Computed values

| Compound | Symmetry | Case | Method | Remark | Result |
|---|---|---|---|---|---|
| low quartz (SiO₂) | - | Cd_Si, charge -1, spin 1/2, about C1 symmetry, nucleus: Cd with 4 O at 2.03 to 2.40 Å, part of the defect, 2.4 Å from the atom with the most spin | DD-PBE0 on HSE06 geometries | the isotropic part lacks core polarization | A_iso(¹¹¹Cd) 12.4 MHz; axial part (A∥ − a_iso)/2 of the cadmium-111 hyperfine interaction 0.83 MHz |
| Pt | Fm3̄m, No. 225 | Ni_Pt at the (111) intrinsic stacking fault | r²SCAN | not checked against measurements | segregation energy at the site closest to the fault plane (negative = bound) 0.059 eV; ΔE_seg (most favorable site near the fault, negative = segregation favored) -0.036 eV |
| amorphous In-Ga-Zn oxide (In:Ga:Zn = 1:3:2) | - | O atom (bonded to 1 In, 1 Ga and 1 Zn; 2.97 Å from the defect) at an O vacancy holding one H (charge -1; as H on metal; the missing O was bonded to 2 In, 1 Ga and 1 Zn; nearest metals Ga at 2.1 Å, In at 2.2 Å, Zn at 2.2 Å, In at 2.4 Å and Zn at 3.2 Å) | r²SCAN | not checked against measurements; a learned potential made the glass; it may ionize in a larger cell; metals trap two of the electrons, and in HSE06 such forms are almost never as stable as charge +1; without the cell's charged background, about 0.2 eV higher per unit of positive charge; with the core hole its sign may differ | O 1s binding energy shift in the initial-state approximation, relative to the O mean in the pristine film -0.43 eV; change in the atom's initial-state O 1s binding energy on introducing the defect 0.12 eV |
| non-crystalline In–Ga–Zn oxide with [In]:[Ga]:[Zn] = 10:1:1 | - | Zn atom (bonded to 4 O; 3.71 Å from the defect) at an O vacancy (charge 0; the missing O was bonded to 2 In and 1 Ga; nearest metals In at 1.7 Å, Ga at 1.8 Å, In at 2.6 Å, Zn at 3.7 Å and Ga at 3.8 Å) | LAK on r2SCAN geometries | such values missed their lab check; a learned potential made the glass | ⁶⁷Zn quadrupolar coupling constant C_Q -24.8 MHz |
| wurtzite AlN | - | (Zn_Al + Hf_Al) complex, lowest-energy configuration for each charge state | HSE | not checked against measurements | lowest principal elastic dipole moment at charge 0 (positive sign: defect expands the lattice) 11.5 eV; intermediate eigenvalue of the elastic dipole tensor in charge state 0 (positive for lattice expansion) 17.2 eV; highest principal component of the elastic dipole tensor, P_max (charge state 0, positive for expansion of the host) 17.8 eV |
| o-HfO₂ | Pca2₁, No. 29 | (C_O + C_O) complex, charge +1, spin 1/2, on the O site with 4 Hf at a mean 2.18 Å and the O site with 4 Hf at a mean 2.18 Å, about C1 symmetry, nucleus: O with 4 Hf at 2.12 to 2.26 Å, 2.82 Å from the atom with the most spin | HSE | the electron may be partly the host's own | integrated p spin density inside the atomic PAW sphere 0.010 electrons |
| transfer of one nitrogen atom from N₂O* to the surface, leaving NO*, on Ir(111) initially covered with 1.9 Cp rings/nm² | - | 1.61 nm² surface supercell | rev-vdW-DF2 | the layer has a lower arrangement that the search missed; the barrier may be too high, as the path starts above the reactants' lowest state; counts from the reactant's rearranged layer; the top may be too high, as its layer is in a higher form than the reactant's | dTS(N–N) of the breaking bond 1.74 Å; magnitude of the TS imaginary frequency with the slab atoms held fixed 47 1/cm; net adsorbate charge at the transition state from Bader analysis -0.75 e; E_ZPE(TS) − E_ZPE(IS) -0.03 eV |
| ZB GaAs | - | (V_Ga + As_Ga) complex, charge -2, spin 1/2, about Cs symmetry, nucleus: As with 3 Ga at 2.46 Å and 1 As at 2.58 Å, with the most spin | PBEsol on HSE06 geometries | - | CQ(⁷⁵As) 81.7 MHz; Voronoi atomic spin population ρ 0.140 electrons |
| beta-Si3N4 | P63/m | vanadium (V, which isn't a vacancy) on Si's site, charge -1, spin 1, about Cs symmetry, nucleus: Si with 4 N at 1.68 to 1.75 Å, 2.95 Å from the atom with the most spin | HSE | the isotropic part lacks core polarization | ²⁹Si HFC Axx (principal value of smallest magnitude) -11.2 MHz; ²⁹Si hyperfine parameter A2 (principal values ordered by magnitude) -11.7 MHz; largest-magnitude principal value of the ²⁹Si hyperfine tensor -13.8 MHz |
| alpha-Al2O3 | R-3c | W on Al's site, net spin 1 μB at charge +2 and 2 μB at charge +1 | HISS | a lower state was found; this method missed its lab check | charge-state transition level (+2/+1) referenced to the VBM 3.62 eV; charge-state transition level (+2/+1) under the CBM 5.82 eV |
| indium zinc oxide (amorphous, 1 In per 5 Zn) | - | O atom (of those within 4 Å) whose 1s level changes most at an O vacancy holding one H (charge -1; with two electrons trapped on metals) | HSE06 on r2SCAN geometries | such values missed their lab check; a learned potential made the glass; most sites may ionize in a larger cell; some sites include a lasting rearrangement of the glass; most sites are probably less stable than at charge +1 | size of the quadrupole coupling C_Q of ¹⁷O, mean over the 6 sites where it's bonded to 4 Zn 2.74 MHz |
| isolated (0001)-oriented La₂O₃ film with 4 cation layers, taken from the hexagonal P-3m1 structure | - | NH for O, 3 per face per 53 Å² cell, 2×2 periodicity, orientation indexed to a = 3.9 Å, b = 3.9 Å, c = 6.1 Å | HSE06 on r2SCAN+rVV10 geometries | not checked against measurements; sensitive to the arrangement of H; the k-mesh can miss a band edge | EA (bulk band edge, mean of both faces) 0.70 eV |
| InGaZnO₄ quenched into the amorphous state at 3 K ps⁻¹ | - | O atom (of a hydroxyl; neighbours Zn at 2.00 Å (which has 5 O), Zn at 2.05 Å (4 O), In at 2.21 Å (5 O); H at 1.001 Å; 1.0 Å from the defect) at interstitial H (charge +1; as a hydroxyl; nearest metals Zn at 2.4 Å, Zn at 2.4 Å, In at 2.5 Å, Ga at 2.6 Å and Ga at 2.9 Å) | r2SCAN with a full core hole | such values missed their lab check; a learned potential made the glass; includes a lasting rearrangement of the glass | E_onset(with defect) − E_onset(without defect) for the same atom's O K-edge absorption 1.86 eV; E_centroid(with defect) − E_centroid(without defect) for the same atom's O K-edge absorption 1.08 eV |
| MoP | P6̄m2, No. 187 | Sn_P, element-rich limits at μi = μi(pure element) or where a vacancy formation energy reaches zero, other compounds neglected | optB86b-vdW on r2SCAN geometries | not checked against measurements | heat of solution of bulk tin at the Mo-rich limit 1.71 eV; heat of solution of bulk tin at the P-rich limit 3.08 eV |
| near-interface V_O–F complex for HfO₂/SiO₂ on Si(001) | - | a-SiO₂ region, 0.1 Å from interface 1 (top face of Si(001) facing SiO₂) | r²SCAN | one site in one model; shallow levels aren't counted | preferred charge state for a Fermi level at the Si valence-band edge 1 e; stable charge state at the Si CBM -1 e |
| non-crystalline In–Ga–Zn oxide with [In]:[Ga]:[Zn] = 4:1:1 | - | O atom (of a hydroxyl; neighbours In at 2.21 Å (which has 6 O), In at 2.25 Å (6 O), In at 2.30 Å (6 O); H at 1.018 Å; 1.02 Å from the defect) at interstitial H (charge +1; as a hydroxyl; nearest metals In at 2.5 Å, In at 2.6 Å, In at 2.6 Å, In at 2.7 Å and Ga at 2.8 Å) | LAK on r2SCAN geometries | such values missed their lab check; a learned potential made the glass | ¹⁷O NMR quadrupolar coupling parameter C_Q -3.92 MHz; η (EFG) 0.58 |